[GGA-PBEsol] monoclinic SnZn4GeO8 (space group C2/m): average volume per atom = 11.1 Å^3/atom
[MACE-MPA-0 (machine-learned potential)] monoclinic Ni-Cu-Al compound Ni2CuAl (space group P2/m): average volume per atom = 11.7 Å^3/atom
[r²SCAN] cubic Mo-Co-Pt compound MoCo4Pt (space group F-43m), ε_biax = +3% in the (001) plane (remark: doubtful): average volume per atom = 12.7 Å^3/atom
[HSE06+D3] trigonal W2Mo2S7Te (space group P3m1), under uniaxial strain of +0.8% in the [11-20] direction: average volume per atom = 18.7 Å^3/atom